ordered Mg₂Sn₀.₇₅Si₀.₂₅ [Pm3̄m, #221] was studied in r²SCAN, where its electron density of states mass equals 1.1 m_e, its effective density of conduction states at 300 K equals 2.7e+19 per cm³, its distance to the next conduction band equals 0.00 eV, its hole mass equals 0.31 m_e, its hole density of states mass equals 1.3 m_e and its effective density of valence states at 300 K equals 3.9e+19 per cm³.

Cs2AmO4 [I4/mmm] was studied in r²SCAN, where its electron density of states mass equals 8.6 m_e, its effective density of conduction states at 300 K equals 6.4e+20 per cm³, its distance to the next conduction band of its spin equals 0.20 eV, its hole mass equals 4.9 m_e, its hole density of states mass equals 7.0 m_e and its effective density of valence states at 300 K equals 4.6e+20 per cm³.

Within r2SCAN+rVV10, BaAgVS4 [P21/m] is found to have an electron density of states mass of 1.7 m_e, an effective density of conduction states at 300 K of 5.8e+19 per cm³, a distance to the next conduction band of 0.08 eV, a hole mass of 1.4 m_e, a hole density of states mass of 2.4 m_e and an effective density of valence states at 300 K of 9.2e+19 per cm³.

Al₂Cs₂O₉P₂ [P1̄, #2] was studied in r²SCAN, where its electron density of states mass equals 0.46 m_e, its effective density of conduction states at 300 K equals 7.9e+18 per cm³, its distance to the next conduction band equals 1.88 eV, its hole mass equals 12 m_e, its hole density of states mass equals 11 m_e and its effective density of valence states at 300 K equals 8.6e+20 per cm³.